the AgNaC$_2$(110) surface [P4/mmm, No. 123] (10.5 Å thick film) was studied in r2SCAN, where its electron affinity equals 3.63 eV. Sb-site Ge (Ge$_{Sb}$) (next to 4 Ga) in GaInPSb [P$\bar{4}$m2, No. 115] (substitution level 1/8) was studied in MACE-MPA-0+D3(BJ) (machine-learned potential), where its substitutional energy equals 0.31 eV.